With LDA, we obtain for A15 V3Sn (space group Pm-3n) an electronic DOS in a window of about ±0.4 eV centered on the Fermi energy of 1.418 states/eV per atom. Calculations on a Si substitutional on Zn in zinc-blende ZnS (space group No. 216) (on 1 of 16 sublattice sites) with PBEsol yield an energy of substitution of 2.99 eV. Calculations on a neutral Sn-on-Rh antisite (10-fold site) in Rh5Sn7 (space group I4mm) (36-atom cell, Sn-rich) with r²SCAN yield a formation energy of 1.20 eV. With PBEsol+DMFT, we obtain for a ZnCuNiRh(110) slab (space group No. 216) (6.1 Å thick) a largest paramagnetic-state d-shell local moment at long times of 0.523 μ_B, a largest equal-time local magnetic moment of any d shell of 1.090 μ_B and a QP mass enhancement of 2.058. Calculations on Cu2Ca2Si (space group No. 15) with HISS yield an electronic DOS in a window of about ±0.2 eV centered on the Fermi energy of 0.161 states/eV per atom. Calculations on a ZnTiMg(100) slab (space group No. 129) (7.9 Å thick) with r²SCAN+D3(BJ) yield an electronic DOS in a window of about ±0.2 eV centered on the Fermi energy of 0.742 states/eV per atom. Calculations on a Ga3NP2(100) slab (space group No. 119) (3.6 Å thick) with HSEsol yield a theoretical minimum direct band gap of 1.949 eV. With r²SCAN+D3(BJ)-ATM, we obtain for ordered MgGe0.5Si0.5N2 (space group No. 31) (remark: doubtful) a harmonic average of the effective mass of holes over crystal directions of 1.423 m_e. With PBEsol, we obtain for the (100) surface of CaAgCuSi2 (space group I-4m2) (4.1 Å film) an electronic DOS in a window of about ±0.2 eV centered on the Fermi energy of 0.605 states/eV per atom. Calculations on a Mn substitutional on Cd in chalcopyrite SnCdP2 (on 1 of 8 sublattice sites) with r²SCAN yield an energy of substitution of -0.31 eV. Calculations on the (010) surface of Pd2B (space group Pnnm) (5.1 Å film) with optB88-vdW (remark: doubtful) yield an electronic DOS in a window of about ±0.2 eV centered on the Fermi energy of 0.488 states/eV per atom. Calculations on a Zn2CuRh3(010) slab (space group No. 65) (6.3 Å thick) with r²SCAN yield a vacuum work function of 4.93 eV.